At the r2SCAN+SOC level, Au4CuSn3 in Pmm2 shows a V/N of 21.2 Å3/atom.
At the PET-OMat-S (machine-learned potential) level, ordered Si0.3Ge0.7 in R3m (biaxial ε_∥ = +1%, (0001) plane) shows a V/N of 23.1 Å3/atom.
At the HSE06+BSE level, Sr2ScO3H in I4mm (at the lattice parameters of Sr2AlO3H) shows a refractive index n at 589 nm with electron-hole interaction of 2.133.
At the DFT-PBEsol level, ordered PbSe0.5Te0.5 in Pmm2 (+2.4% uniaxial deformation along [010], cell otherwise fixed) shows a strain energy E_s of 6.310 meV per atom and a tension-positive uniaxial stress of 2.566 GPa.
At the r2SCAN+D3(BJ)-ATM level, CdZrZnSn in Pmmm shows a V/N of 19.6 Å3/atom.
According to OFR2, W4Si3Ge in C2/m has an average DOS within approximately ±0.2 eV of the Fermi level of 0.575 states/eV per atom.
According to DFT (LDA), BaCaCu2P2 in P-3m1 (remark: doubtful: it includes the strain energy of another functional's geometry) has a heat of formation of -0.85 eV/atom.
At the DFT-r2SCAN level, ordered Ge0.2Si0.8C in P3m1 (remark: doubtful) shows a κ_L,c(300 K) of 118.1 W/mK.
According to PET-MAD-S 1.6 (machine-learned potential), Cu3AsS4 in P-43m has a lowest optical-branch frequency at the BZ center (negative for an imaginary mode) of 84.28 cm-1.
At the DFT-PBEsol level, RbNaZn2P2 in P-3m1 shows a heat of formation of -0.42 eV/atom.
At the DFT-r2SCAN level, Mg3Hg2Te5 in R3m (at 1 GPa) shows a V/N of 33.6 Å3/atom.
According to EAM (force field), Fe3CoNi2 in P4/mmm (remark: without LO-TO splitting) has a maximum zone-center phonon frequency (no LO-TO splitting) of 297 cm-1.
At the mBEEF level, MgYScPd2 in I-4m2 shows a computed bandgap of 0.00 eV.
According to SOGGA, Ba2Br5 in Ibam has a computed bandgap of 0.00 eV.
According to r2SCAN+SOC, Ti3In3Al2 in P-62m has an average DOS within approximately ±0.2 eV of the Fermi level of 0.798 states/eV per atom.
According to DFT-r2SCAN, Ba2Sr2P2O in I4/mmm (biaxial ε_∥ = +2%, (001) plane) has a lowest optical-branch frequency at the BZ center (negative for an imaginary mode) of 44.73 cm-1.
According to MGGAC, Rb2AsI5 in I4mm has a hole conductivity effective mass (directional harmonic mean) of 1.986 m0.
At the rVV10 level, PdGeS4 in C2/m shows an average electron effective mass of 0.50 m0.
According to DFT (LDA), LaZrPd2Sb2 in P-3m1 has a heat of formation of -0.97 eV/atom.
According to DFT-PBEsol, Co3Ag2Sn in C2/m has a mean bond length between the Sn site and its 12 nearest neighbours of 2.862 angstrom.
At the PET-OMat-S+D3(BJ) (machine-learned potential) level, Be2Cd2HgTe5 in R3m shows an incompressibility of 45 GPa.
At the DFT-r2SCAN level, ordered Zr0.25Ti0.75N in I4/mmm shows a V/N of 10.2 Å3/atom.
According to DFT-HSE06, AuCd-type MoIr (-3% [001] uniaxial strain) (remark: doubtful) has a strain energy E_s of 23.54 meV per atom.
According to PET-OMat-S (machine-learned potential), Nb6Cu3Ag in Amm2 has a transverse sound velocity v_t of the polycrystalline aggregate of 2.469 km s⁻¹ and an elastic-constant Debye temperature T_D of 324.2 K.
At the DFT-r2SCAN level, AgAuTe2 in P3m1 shows a room-temperature resistivity of 58.5 μΩ-cm.
At the DFT-PBEsol level, HfTi5Mo2Ga4 in C2/m (biaxial ε_∥ = +1.6%, (001) plane) shows an average DOS within approximately ±0.4 eV of the Fermi level of 0.618 states/eV per atom, a strain energy E_s of 6.525 meV per atom and an average of the two in-plane principal stresses (tension taken as positive) of 4.082 GPa.
According to SCAN, Ni2STe in P-4m2 has an average DOS within approximately ±0.2 eV of the Fermi level of 0.776 states/eV per atom and a mean magnitude of the group velocity on the Fermi surface of 3.631 10⁵ m/s.
According to DFT-PBEsol, RuCuAl2 in P63mc has a V/N of 14.2 Å3/atom.
According to DFT-r2SCAN, ε-Ni3N has a V/N of 9.6 Å3/atom.
At the DFT-r2SCAN level, LaO2 in C2/m shows a Hill-averaged shear modulus G_H of 54.04 GPa, a VRH Young's modulus of 142.4 GPa, a ν_H of 0.318, a longitudinal wave speed c_L in a polycrystal of 5.749 km s⁻¹ and a transverse sound velocity v_t of the polycrystalline aggregate of 2.972 km s⁻¹.
According to WC, Ti5Ni3 in P4/mmm (remark: doubtful: it includes the strain energy of another functional's geometry) has a heat of formation of -0.32 eV/atom.
According to DFT-PBEsol, AlIn3NP3 in Cm (shear strain of +1.2% between the [100] and [010] directions) has a lowest optical-branch frequency at the BZ center (negative for an imaginary mode) of 52.08 cm-1.